[optB88-vdW//rev-vdW-DF2] RuH2(PF3)3 on CO-precovered Ru(0001) (5.7 CO/nm²), 1.59 nm² of surface per periodic cell (remark: the same calculation in rev-vdW-DF2 missed its lab check on clean surfaces; an adsorbed state may be short-lived): ΔΔE_ads vs. clean surface (positive = weaker binding) = 0.28 eV
[r2SCAN+rVV10//rev-vdW-DF2] N2H4 on the methylcyclopentadienyl-modified Ir(111) slab (initial MeCp surface density 1.9 per nm²), 1.61 nm² of surface per periodic cell (remark: the same calculation in rev-vdW-DF2 missed its lab check on clean surfaces; the clean surface's cell may differ in width): ΔΔE_ads vs. clean surface (positive = weaker binding) = 0.54 eV